W2TiMoTe8 (P1), neutral Te-on-W antisite, 24-atom cell, from the pure elements by r2SCAN meta-GGA (remark: doubtful: it includes the strain energy of another functional's geometry) → formation enthalpy 2.73 eV
(001) VNaF4 surface (P2_1/c), film 7.3 angstroms in thickness by HSE06 hybrid DFT → surface energy 0.51 J/m2
SmVO4 (I41/a), (001) surface, 11.3 Å film by DFT (PBEsol) → mean distance to the closest neighbouring atom 1.820 Å, extent of the slab's atomic coordinates along the surface normal 10.26 Å, smallest interatomic separation 1.682 Å
W7Mo2Nb12Hf7C21 (P1), pair in the middle configuration by rev-vdW-DF2 → electronic density of states near the Fermi level (within about 0.4 eV) 0.329 states/eV per atom
HgCdSTe (R3m) by r2SCAN0 → theoretical widest DOS gap near the Fermi level EF 0.640 eV, theoretical HOMO-LUMO energy gap ΔEHL 0.640 eV
InSb5Te9 (P3m1), V_Te^{×} (site 5 of 9), 45-atom host supercell by TASK → theoretical HOMO-LUMO energy gap ΔEHL 0.000 eV
Cu2BeSiTe4 (I-42m), Mn_Cu, on 1 of 8 sublattice sites by DFT (PBEsol) (remark: doubtful: the moment doesn't fit the electron count, so bands are partly filled on this k-mesh) → theoretical HOMO-LUMO energy gap ΔEHL 0.000 eV
(101) Zn4PtLa5 surface (P4/mmm), film 14.5 angstroms in thickness by HSE06 hybrid DFT → electronic density of states near the Fermi level (within about 0.2 eV) 0.788 states/eV per atom
(100) Ga2BAs3 surface (I-4m2), film 3.8 angstroms in thickness by MS-PBEl → theoretical lowest direct bandgap 1.441 eV
Ni8Y3Mg (Cm), V_Y^{×} (next to 12 Ni and 4 Y), 36-atom host supercell by r2SCAN meta-GGA → average displacement of first-nearest-neighbor atoms away from the defect site -0.048 Å, greatest distance moved by any host atom 0.549 Å
NbHf2TiC4 (P2/m), V_Hf^{×} (site 2 of 2), 32-atom host supercell by DFT (PBEsol) → electronic density of states near the Fermi level (within about 0.4 eV) 0.260 states/eV per atom
GaIn3Se3S (P1) by HSE06+D3 → unit-cell parameter a 3.915 Å, b 6.797 Å, c 8.713 Å, volumetric mass density 5.061 g/cm³, mean distance to the closest neighbouring atom 2.526 Å, average distance d_avg from Ga to the 4 nearest atoms 2.522 Å
MnFe3 (I4/mmm), (100) surface, 3.4 Å film by r2SCAN meta-GGA → magnetic moment per atom 3.14 μ_B/atom
AlY3Mg2 (P-3m1), Au_Mg, on 1 of 12 sublattice sites by HSE06 hybrid DFT → substitution energy -1.38 eV
Ca2Cs2H2ClF3 (Fmmm) by HISS → bulk modulus K 36 GPa
Pt5Ni, (010) film, about 12 Å thick, with Cu for the outermost Pt by r2SCAN meta-GGA (remark: doubtful) → electronic density of states near the Fermi level (within about 0.2 eV) 0.885 states/eV per atom
Ga2BP3 (Cm), (010) surface, 10.9 Å film by DFT (PBEsol) → electron affinity (EA) 5.00 eV
In8PdCa2 (P4/mmm) by HSE06 hybrid DFT → electronic density of states near the Fermi level (within about 0.4 eV) 0.390 states/eV per atom, arithmetic mean of the Voigt and Reuss shear moduli 22.93 GPa, E_VRH 59.24 GPa, c11 73.53 GPa, c12 31.65 GPa, c13 35.57 GPa
SrTl3 (Pm-3m), (111) surface, 14.1 Å film by PET-MAD-S 1.6 (machine-learned potential) → surface energy 0.47 J/m2
Zr6HfSc (P-6m2), Hf_Zr^{×} (site 2 of 2), 24-atom supercell, elemental reference states by PET-OMat-S (machine-learned potential) → formation enthalpy 0.03 eV
Cd3Mg3S2Se4 (Cm), Bi_Se (site 2 of 4), on 1 of 12 sublattice sites by HSE06 hybrid DFT → theoretical widest DOS gap near the Fermi level EF 1.053 eV, theoretical HOMO-LUMO energy gap ΔEHL 0.000 eV
(001) AgMgBa surface (Pnma), film 13.5 angstroms in thickness by DFT (PBEsol) → electronic density of states near the Fermi level (within about 0.2 eV) 0.779 states/eV per atom
Sn4SbAs2 (I-42m), (101) surface, 15.7 Å film by HSE12s (remark: doubtful: it includes the strain energy of another functional's geometry) → surface energy 0.44 J/m2
(100) Al5Ag4 surface (P-1), film 12.1 angstroms in thickness by r2SCAN meta-GGA (remark: doubtful) → electronic density of states near the Fermi level (within about 0.2 eV) 0.348 states/eV per atom
VMnP2O8F2 (P-1), Vac_O^{×} (site 1 of 4), 28-atom supercell, elemental reference states by r2SCAN+rVV10 (remark: doubtful: it includes the strain energy of another functional's geometry) → formation enthalpy 2.63 eV
inverse Heusler AlFeMn2 (F-43m) by DFT (PBEsol) (remark: doubtful) → Debye characteristic temperature from elastic data 501.7 K
Ce4B3C5 (Pmm2) by MS-B86bl (remark: doubtful: it includes the strain energy of another functional's geometry) → enthalpy of formation -0.34 eV/atom
Pd2Ti (I4/mmm), Fe_Pd, on 1 of 18 sublattice sites by HSE06 hybrid DFT (remark: doubtful: it includes the strain energy of another functional's geometry) → substitution energy 1.15 eV
Cu2Ni7La3 (C2/m) by SevenNet-0 (machine-learned potential) → min. optical phonon freq. at Γ (imag. as negative) 48.84 cm⁻¹
VSnS3Te (P3m1), neutral S interstitial, 24-atom cell by r2SCAN+D3(BJ) → greatest distance moved by any host atom 0.434 Å
ZnCd7Se5Te3 (Pm), As_Se (site 2 of 5), on 1 of 10 sublattice sites by r2SCAN meta-GGA → unit-cell parameter a 7.566 Å, b 4.401 Å, c 14.52 Å, ⟨dNN⟩ (dopant site, 4-fold coordination) 2.603 Å, lattice volume change on a per-atom basis -0.301 %
(110) ZrCuTlSe3 surface (Cmcm), film 11.0 angstroms in thickness by HLE16 → electron affinity (EA) 5.06 eV